formula	space group	method	remark	mixing enthalpy with respect to P42/nmc HfO2 and P42/nmc TiO2 [meV/atom]
HfTiO4	I41/a	rev-vdW-DF2+U	doubtful: it includes the strain energy of another functional's geometry	-44.83